Simulation summary

According to r2SCAN meta-GGA, Ag2 Pd6 S1 (Fm-3m) has a bulk modulus of 145 GPa. At the r2SCAN+rVV10 level, Fe1 Si2 Tb2 (C2/m) shows a bulk modulus of 95 GPa. At the r2SCAN meta-GGA level, Ca3InP3 (Pnma) shows a bulk modulus of 52 GPa. According to r2SCAN+U, Fe5 Ho3 O12 (Ia-3d) has a bulk modulus of 171 GPa. At the r2SCAN+rVV10 level, Sc4 Si1 Te3 (P2/c) shows a bulk modulus of 69 GPa. According to r2SCAN+U, Fe1 Ni15 O48 Sr16 (Cm) has a bulk modulus of 95 GPa. At the r2SCAN+U level, O9 Ti2 V4 (P-3c1) shows a bulk modulus of 209 GPa. At the r2SCAN+rVV10 level, KNa2Sb (Fm-3m) shows a bulk modulus of 22 GPa. According to r2SCAN meta-GGA, TiTaO4 (I41md) has a bulk modulus of 226 GPa. According to r2SCAN+rVV10, La3 Pd4 (R-3) has a bulk modulus of 81 GPa. At the r2SCAN+U level, Ca8 Co7 Cu1 La8 Nb8 O48 (P1) shows a bulk modulus of 156 GPa. At the r2SCAN meta-GGA level, Ge3 Ni5 (C2/c) shows a bulk modulus of 178 GPa. At the r2SCAN+rVV10 level, As1 K1 Sn1 (P63mc) shows a bulk modulus of 31 GPa. According to r2SCAN meta-GGA, Ga2 Sc3 Zn1 (Cmcm) has a bulk modulus of 81 GPa. According to r2SCAN+rVV10, Au4 Ba3 Sb4 (Immm) has a bulk modulus of 62 GPa. According to r2SCAN+rVV10, vanadium monotelluride (P4/nmm) has a bulk modulus of 26 GPa.